{"formula": "Pb2ZrTiO6", "sg": "R3m", "case": "Ca on Zr's site", "xc": "hybrid DFT (HSE06)", "remark": "this charge state isn't settled", "distance between Ca and its nearest neighbor O in the +2 charge state [Å]": 2.20, "Ca dopant offset from the lattice site at q = +2 [Å]": 0.10, "distance between Ca and its nearest neighbor O in the -2 charge state [Å]": 2.17, "Ca dopant offset from the lattice site at q = -2 [Å]": 0.09}